First-principles data

RbSO4F (space group P-1), Cl replacing O (site 4 of 4), sublattice concentration 1/16 by r2SCAN -> substitution energy E_sub 0.31 eV
hexagonal YGaO3 (space group P63cm), P replacing Ga, sublattice concentration 1/6 by HSE06 -> substitution energy E_sub 1.90 eV
Nb6MoCr (space group I4/mmm), Cu substituting for Cr, 1 in 4 by vdW-DF2 (remark: doubtful: it includes the strain energy of another functional's geometry) -> substitution energy E_sub 0.14 eV
CdHg6Te7 (space group Cm), Se substituting for Te (site 6 of 7), 1 in 21 by optB88-vdW (remark: doubtful: it includes the strain energy of another functional's geometry) -> substitution energy E_sub -0.09 eV
Be2Zn5S4Se3 (space group R3m), Sb replacing Se (site 1 of 3), sublattice concentration 1/9 by r2SCAN -> substitution energy E_sub 3.06 eV
InGa5N3As3 (space group P3m1), Si substituting for N (site 1 of 3), 1 in 12 by LDA (remark: doubtful: it includes the strain energy of another functional's geometry) -> substitution energy E_sub 1.87 eV
CsNaC2 (space group Pbcm), Si substituting for C (5-fold site), 1 in 16 by r2SCAN+D3(BJ) -> substitution energy E_sub 1.56 eV
alpha-B (space group R-3m), Cr at a substitutional site (7-fold site), sublattice concentration 1/48 by PET-OMat-S (machine-learned potential) -> substitution energy E_sub 2.31 eV
InSb-IV (space group Cmcm), Zr replacing In (site 2 of 2), sublattice concentration 1/12 by PBEsol -> substitution energy E_sub -0.80 eV
Y3AlN (space group Pm-3m), Sn replacing Al, sublattice concentration 1/8 by LDA (remark: doubtful: it includes the strain energy of another functional's geometry) -> substitution energy E_sub -1.13 eV
Cr2Rh9Co (space group P4/mmm), Mn replacing Co, sublattice concentration 1/4 by MACE-MPA-0 (machine-learned potential) -> substitution energy E_sub -0.76 eV
Ca2Pt4GaSi3 (space group C222), In replacing Si (5-fold site), sublattice concentration 1/9 by PBEsol (remark: doubtful) -> substitution energy E_sub 0.93 eV